First-principles data

1. P63/mcm pentatitanium trisilicide (0001) covered by P63/mmc lanthanum (0001): r2SCAN+rVV10 work of separation per unit area 2.60 J m⁻², minimum distance across the interface d_min 2.83 Å, junction contact potential -1.05 eV